DFT results

When HfTaTi$_2$Si$_4$ (Pmm2, no. 25) (under 3 GPa) is calculated with RPBE, the density of states within about 0.2 eV of the Fermi level is 0.580 states/eV per atom.
We ran DFT (PBEsol) on La2MoN2O2 (P-6m2) and found that its density of states within about 0.2 eV of the Fermi level is 0.290 states/eV per atom.